Calculated properties

compound  space group  system  theory  result
C-type Dy2O3  -  substitutional barium on the dysprosium site (Ba(Dy)), site 8a, first coordination shell 6 × O, average site–O distance 2.28 Å  DFT (r2SCAN)  N_unpaired (excluding 4f, q = +1) 0.0; N_unpaired (excluding 4f, q = 0) 1; N_unpaired (excluding 4f, q = -1) 0.0
Al7BN8  Cm  substitutional gadolinium on the boron site (Gd(B)), chemically ordered alloy  DFT (r2SCAN)  N_unpaired (excluding 4f, q = +1) 1; N_unpaired (excluding 4f, q = 0) 0.0